Relaxed structures from a DFT study of interstitial H near the interface of Al2O3 on In-terminated InP(001)

They can include metastable forms and reference structures, such as a clean host or a free molecule. Learned potentials proposed many of the starting structures, and made any amorphous part.

A periodic cell (Al116H5In112O196P96, charge -1), relaxed in HSE06:
525
Lattice="11.8136 11.8136 0 -11.8136 11.8136 0 0.3338 0.4991 31.6408" pbc="T T T"
In -5.396 5.705 0.025
In 2.624 3.269 0.138
O -3.937 10.804 0.072
O 7.878 10.816 0.095
In -2.847 3.063 0.177
In -0.326 6.288 0.18
In -11.435 11.809 0.199
In -2.763 14.931 0.184
In 2.709 15.118 0.221
In -0.372 18.146 0.189
In 6.07 11.813 0.429
In -5.703 11.852 0.43
In 2.938 9.101 0.949
In 8.79 9.145 0.949
In -2.89 9.216 0.896
In -8.87 9.094 0.998
P 4.495 16.552 1.571
P -1.545 4.655 1.727
P -4.373 13.61 1.703
P 7.398 13.575 1.712
P 1.479 1.662 1.792
P -4.505 7.485 1.782
P 7.129 7.518 1.819
P 1.483 13.518 1.8
P -1.542 16.521 1.765
P 1.338 7.465 1.86
P 10.538 10.688 1.91
P -1.2 10.785 1.861
P 1.355 19.245 1.855
P -7.256 10.652 2.036
P 4.527 10.646 2.051
P 3.958 4.341 2.174
H 3.132 3.533 3.01
In 0.001 3.206 3.206
In -2.865 12.124 3.217
In 8.937 12.127 3.244
In -0.006 15.033 3.193
In -5.835 15.059 3.232
In 5.882 15.078 3.154
In 3.05 17.894 3.226
In -3.069 18.011 3.225
In -2.981 6.103 3.281
In 0.018 9.143 3.326
In -5.842 9.001 3.373
In 6.017 9.066 3.428
In -8.838 12.16 3.381
In 2.939 12.16 3.358
In 0.032 20.908 3.354
In 2.88 6.208 3.463
P -1.481 7.609 4.742
P -4.339 10.585 4.713
P 1.526 16.455 4.705
P -1.486 19.406 4.746
P -1.459 1.786 4.769
P -4.454 4.645 4.755
P 1.396 4.657 4.835
P -7.403 7.598 4.79
P -10.272 10.579 4.798
P 1.526 10.591 4.808
P 7.473 10.655 4.784
P -7.285 13.569 4.805
P -1.464 13.606 4.759
P 4.497 13.604 4.751
P -4.422 16.501 4.782
P 4.407 7.683 4.856
In 0.017 0.262 6.207
In -2.954 3.213 6.245
In 2.976 3.206 6.232
In -5.888 6.138 6.239
In 5.904 6.152 6.242
In -2.916 9.11 6.22
In 8.909 9.116 6.222
In -5.852 12.023 6.219
In 0.005 12.089 6.205
In 5.954 12.098 6.227
In -2.941 15.035 6.244
In 2.981 15.023 6.227
In 0.043 17.953 6.176
In -0.043 6.154 6.276
In -8.828 9.109 6.276
In 2.961 9.152 6.322
P 1.503 1.72 7.706
P 4.441 4.677 7.723
P -4.409 7.639 7.699
P 1.47 7.635 7.734
P 7.407 7.646 7.694
P -7.333 10.575 7.728
P -1.448 10.592 7.698
P 4.478 10.628 7.735
P 10.376 10.591 7.705
P -4.397 13.524 7.713
P 1.504 13.542 7.7
P 7.411 13.55 7.744
P -1.434 16.502 7.699
P 4.449 16.489 7.721
P 1.493 19.429 7.706
P -1.498 4.677 7.753
In 0.024 3.196 9.175
In -2.947 6.178 9.198
In 2.97 6.159 9.176
In -5.873 9.098 9.195
In 0.006 9.122 9.188
In 5.942 9.116 9.178
In -8.83 12.061 9.173
In -2.915 12.059 9.18
In 2.976 12.083 9.19
In 8.901 12.058 9.182
In -5.876 15.015 9.168
In 0.03 15.018 9.171
In 5.933 15.032 9.196
In -2.913 17.989 9.153
In 2.979 17.968 9.177
In 0.025 20.92 9.169
P 4.472 7.614 10.649
P -7.356 13.546 10.648
P -4.387 16.508 10.631
P 1.491 22.403 10.648
P -1.433 1.713 10.666
P -4.406 4.7 10.674
P 1.485 4.697 10.651
P -1.448 7.632 10.675
P -4.388 10.576 10.66
P 1.483 10.602 10.656
P 7.425 10.579 10.66
P -1.43 13.53 10.659
P 4.454 13.558 10.666
P 1.491 16.511 10.654
P -1.436 19.439 10.66
P 4.472 19.415 10.664
In -2.897 3.227 12.104
In 2.97 3.221 12.092
In 5.969 6.159 12.136
In -2.926 9.097 12.138
In 2.95 9.078 12.067
In 8.894 9.09 12.122
In -5.847 12.09 12.103
In 5.966 12.091 12.107
In -2.898 15.043 12.092
In 2.967 15.041 12.109
In 2.952 20.889 12.072
In 0.027 6.158 12.158
In 11.842 12.05 12.161
In 0.023 12.059 12.169
In 0.031 17.971 12.156
In 5.958 17.976 12.173
P -7.362 10.557 13.479
P 4.447 10.557 13.477
P 1.488 1.788 13.593
P -1.431 4.66 13.638
P 4.469 4.664 13.579
P 7.479 7.594 13.643
P 1.502 7.652 13.63
P -1.482 10.568 13.631
P 10.335 10.561 13.622
P -4.367 13.59 13.566
P 1.485 13.604 13.603
P 7.446 13.588 13.572
P -1.43 16.47 13.632
P 4.462 16.476 13.604
P 1.504 19.462 13.633
P -4.336 7.601 13.661
In -8.792 12.072 14.91
In 3.019 12.069 14.915
In 2.988 6.124 15.04
In -5.844 9.185 14.971
In 5.97 9.178 14.957
In -0.057 9.049 15.119
In -2.919 12.123 15.068
In 8.897 12.115 15.061
In -5.884 15.002 15.063
In 5.934 14.998 15.073
In 2.984 17.941 15.055
In -0.056 20.86 15.115
In 0.017 3.207 15.166
In -2.87 6.089 15.176
In 0.013 15.022 15.172
In -2.871 17.901 15.166
P 4.594 7.592 16.429
P 1.393 10.756 16.381
P -7.177 13.292 16.445
P 4.638 13.286 16.447
P 4.597 19.407 16.439
P 1.398 22.568 16.373
P -4.551 10.779 16.471
P 7.26 10.774 16.459
P 1.553 4.704 16.59
P -1.426 13.478 16.648
P 10.388 13.475 16.639
P -4.399 16.4 16.628
P 7.416 16.4 16.637
P 1.552 16.515 16.597
P -1.327 7.462 16.735
P -1.326 19.273 16.729
In 2.948 9.117 17.432
In 2.952 20.935 17.434
In -3.014 9.121 17.533
In 8.798 9.118 17.518
In -8.779 14.75 17.648
In 3.04 14.748 17.649
In -5.51 6.44 17.964
In 6.301 6.439 17.953
In 0.301 0.453 18.161
In 0.297 12.267 18.179
In -3 14.803 18.157
In 8.816 14.797 18.155
O 1.478 7.948 18.354
O 1.487 19.76 18.356
In 0.466 6.164 18.461
In -5.776 12.16 18.456
In 6.038 12.155 18.455
In 0.466 17.981 18.459
O -4.533 8.111 18.592
O 7.281 8.109 18.581
O 1.491 2.033 18.769
O 1.499 13.844 18.768
O -4.054 13.212 19.138
O 7.761 13.206 19.137
O -7.402 15.118 19.151
O 4.418 15.115 19.153
H -2.233 4.044 19.283
O -9.127 10.125 19.3
O 2.687 10.121 19.299
O 8.623 10.219 19.341
H -2.243 15.877 19.279
O -3.193 10.219 19.356
O 3.338 5.966 19.672
Al 1.308 8.992 19.742
O -7.505 12.478 19.745
O 4.308 12.476 19.743
O 3.36 17.784 19.672
Al 1.315 20.802 19.746
O -6.183 10.245 19.813
O 5.634 10.247 19.802
O 0.663 4.583 19.9
Al -4.684 9.287 19.921
Al 7.132 9.286 19.908
O 0.684 16.403 19.899
O -5.782 17.629 19.946
Al 4.562 4.806 19.998
O -0.393 9.336 20.007
Al 4.573 16.614 20.002
O 6.046 17.621 19.957
O -0.385 21.155 20.002
O -0.306 11.784 20.09
O 11.508 11.786 20.072
Al 1.093 2.909 20.234
Al 1.102 14.724 20.229
Al -1.724 10.643 20.331
Al 10.089 10.643 20.316
Al -7.843 10.83 20.318
Al 3.972 10.827 20.315
O -0.123 6.923 20.614
O -0.106 18.744 20.611
Al -7.464 14.03 20.737
Al 4.357 14.023 20.738
O -0.429 2.452 21.004
Al -3.878 13.215 20.951
Al 7.938 13.215 20.951
O -0.432 14.271 20.97
Al 3.045 6.778 21.149
O 2.237 8.301 21.09
O -5.592 13.974 21.114
O 6.227 13.972 21.112
Al 3.059 18.597 21.145
O 2.25 20.12 21.096
O 2.565 2.915 21.221
O 2.573 14.727 21.222
O -2.317 12.243 21.333
O 9.502 12.245 21.325
Al 0.399 5.476 21.389
O -4.682 8.209 21.376
O 7.131 8.214 21.364
Al 0.414 17.295 21.386
Al -5.642 6.69 21.532
Al 6.165 6.698 21.52
Al -0.87 8.319 21.496
Al -0.864 20.141 21.489
O -2.273 9.52 21.602
O -7.095 15.805 21.58
O 4.727 15.803 21.584
O -2.269 21.34 21.588
O -3.31 14.857 21.681
O 8.507 14.851 21.688
Al -0.477 12.616 21.812
Al 11.345 12.594 21.786
O -8.656 10.629 21.976
O 3.165 10.616 21.973
Al -1.585 3.234 22.135
O 2.063 5.618 22.127
O 4.506 6.881 22.128
O -4.547 11.932 22.12
O 7.28 11.939 22.13
Al -1.582 15.056 22.105
Al -5.152 15.467 22.115
Al 6.665 15.459 22.117
O 2.077 17.441 22.129
O 4.513 18.697 22.135
O 4.255 12.946 22.325
O -7.572 12.96 22.327
O -0.932 4.867 22.395
O -0.917 16.682 22.389
O -10.603 12.7 22.539
O 1.223 12.688 22.529
O -4.936 17.233 22.528
O 6.891 17.224 22.539
Al 3.026 4.054 22.587
O -1.977 7.363 22.633
Al 2.132 9.229 22.613
Al 3.033 15.868 22.586
O -1.973 19.184 22.606
Al 2.138 21.05 22.62
Al -3.372 8.54 22.675
O 0.315 9.029 22.676
Al -3.367 20.363 22.663
O 0.321 20.847 22.677
Al -5.897 12.86 22.791
Al 5.926 12.857 22.805
Al -2.902 11.489 22.997
Al 8.927 11.497 23
Al -8.992 12.112 22.985
Al 2.832 12.099 22.983
O -1.006 11.435 23.207
O 10.823 11.439 23.186
O -0.875 2.281 23.45
O -0.864 14.048 23.382
O -5.358 14.46 23.556
O 6.47 14.458 23.558
Al -1.601 17.831 23.633
Al -1.603 5.999 23.653
O 1.574 15.511 23.75
O 1.581 3.698 23.766
O 2.851 8.069 23.768
O -3.314 9.953 23.848
O 8.517 9.958 23.841
O 2.866 19.899 23.778
O 4.114 4.723 23.865
Al 1.025 13.816 23.94
O 4.111 16.541 23.864
Al 0.991 2.015 23.951
Al 3.798 6.541 23.979
O -4.245 7.674 24.015
Al -0.072 10.196 23.972
Al 3.779 18.351 23.968
O -4.234 19.503 23.997
Al -0.066 22.019 23.97
O -3.046 12.909 24.127
Al -4.609 5.979 24.235
O 1.762 10.313 24.209
O 8.79 12.899 24.152
Al -4.634 17.82 24.226
O 1.766 22.126 24.22
O -2.921 5.16 24.439
O -2.925 16.989 24.388
O -9.065 13.016 24.532
O 2.768 13.026 24.52
O -0.124 6.323 24.592
O -5.721 12.217 24.562
O 6.114 12.223 24.575
O -0.126 18.157 24.578
Al -4.547 13.523 24.786
Al 7.287 13.526 24.788
Al 1.161 5.077 24.877
O 5.292 6.836 24.854
Al 1.141 16.893 24.853
O 5.266 18.62 24.874
Al -1.553 13.404 25.044
Al 10.238 13.442 25.112
Al 2.374 8.956 25.226
Al 2.381 20.77 25.242
Al -3.671 8.928 25.285
Al 8.14 8.935 25.278
O 0.211 1.408 25.413
O 2.6 5.926 25.393
O -0.843 9.526 25.402
O 0.225 13.191 25.375
Al -6.796 16.32 25.368
Al 4.988 16.392 25.395
O -5.058 16.538 25.37
O 6.737 16.559 25.413
O 2.575 17.742 25.374
O -0.833 21.376 25.413
O -5.488 9.542 25.579
O 6.334 9.558 25.575
O -2.395 7.552 25.738
O -2.378 19.383 25.712
Al -3.313 15.908 25.816
Al -3.347 4.112 25.907
Al -0.468 7.736 25.862
O -1.624 15.092 25.882
Al -0.469 19.572 25.86
O -1.643 3.31 25.984
Al -5.789 11.218 26.034
Al -8.159 13.187 26.048
Al 3.661 13.21 26.049
Al -6.437 8.139 26.055
Al 5.384 8.157 26.065
Al 6.051 11.229 26.055
O -7.204 14.729 26.107
O 4.566 14.787 26.124
O -4.023 14.285 26.227
O 7.787 14.291 26.229
O 3.706 8.771 26.325
O 1.228 8.283 26.351
O -2.103 12.217 26.42
O 0.993 16.085 26.43
O 1.225 20.124 26.37
O 3.705 20.551 26.359
O 1.024 4.266 26.456
O 9.7 12.274 26.501
O -7.293 11.79 26.731
O 4.546 11.824 26.728
O -3.247 9.684 26.889
O 8.574 9.703 26.875
Al -1.561 10.477 26.884
Al 10.24 10.507 26.891
Al 0.718 0.968 27
O 4.534 5.283 26.993
Al 0.714 12.772 26.981
O 4.459 17.142 27.022
Al 2.63 5.084 27.143
Al 2.571 16.889 27.137
Al -0.421 3.585 27.237
O -0.73 6.526 27.196
Al -2.493 6.622 27.231
O 6.611 7.423 27.172
O 0.22 11.154 27.221
Al -0.461 15.398 27.205
O -0.724 18.373 27.197
Al -2.49 18.451 27.205
O -5.287 7.448 27.262
O -9.454 13.248 27.292
O 2.359 13.235 27.284
O -3.084 16.811 27.343
O 0.221 22.986 27.258
O -3.198 5.037 27.439
O -4.926 12.069 27.365
O 6.907 12.073 27.407
Al -3.385 12.994 27.499
Al 8.39 13.094 27.596
Al 2.585 8.08 27.719
Al 2.567 19.896 27.749
Al -6.962 15.422 27.864
Al 4.773 15.455 27.887
O -0.294 13.811 28
O -0.288 1.994 28.06
O 1.916 6.414 28.107
O 1.9 18.234 28.105
Al 5.64 6.273 28.211
Al 7.647 8.826 28.236
O 3.103 3.783 28.323
Al -4.169 8.821 28.252
O 3.033 15.593 28.347
Al 5.515 18.137 28.282
O 4.17 7.52 28.429
O -1.016 9.414 28.424
O -1.026 21.251 28.437
Al -6.46 12.147 28.528
Al 5.361 12.168 28.526
O -5.518 16.334 28.524
O 4.127 19.369 28.546
Al 0.263 6.129 28.562
O 6.074 9.623 28.606
O -5.718 9.684 28.646
O -6.944 13.868 28.635
O 4.853 13.885 28.62
O -2.946 14.376 28.617
O 6.123 16.438 28.643
Al 0.245 17.949 28.571
O -2.966 19.276 28.626
O -2.976 7.446 28.65
O 8.514 14.488 28.748
O -0.175 4.429 28.806
O 1.963 9.525 28.818
Al 0.367 10.401 28.784
Al -3.758 15.937 28.781
O -0.162 16.24 28.787
Al 0.385 22.182 28.789
Al 3.034 13.72 28.915
Al -8.769 13.754 28.907
Al 7.849 16.066 28.916
O 1.975 21.34 28.858
O -2.656 12.016 28.961
O 9.194 12.129 29.046
O -8.16 11.944 29.323
O 3.672 11.927 29.31
Al -1.337 13.155 29.333
Al 10.642 13.034 29.426
Al 5.17 8.466 29.541
Al -6.66 8.56 29.573
Al -1.81 8.379 29.675
O 8.456 9.531 29.734
Al -1.835 20.208 29.68
O 6.118 6.998 29.835
O -0.353 7.096 29.818
O -3.362 9.485 29.771
O -0.346 18.939 29.824
O -5.737 7.084 29.949
Al 3.015 10.472 29.924
O -0.12 11.775 29.851
O -0.023 23.54 29.922
Al -8.821 10.511 29.975
Al -3.818 11.15 29.959
Al 8.021 11.19 29.982
O -5.386 12.033 30.011
O 6.422 12.01 30.013
O 1.729 13.963 30.125
Al 0.543 15.295 30.145
O 1.784 2.253 30.151
Al 0.507 3.489 30.169
O -3.404 16.504 30.391
O -3.732 4.82 30.634
O -0.949 2.49 30.723
O 4.135 9.308 30.664
O -7.662 9.385 30.711
O -0.92 14.306 30.718
H -7.436 15.317 30.823
H 4.261 14.88 30.861
O 1.17 4.763 31.195
O 1.246 16.535 31.181
O -1.451 8.428 31.432
O -9.723 10.826 31.443
O 2.088 10.834 31.372
O -1.494 20.262 31.443
In -5.172 17.514 31.486
In 0.796 12.453 31.627
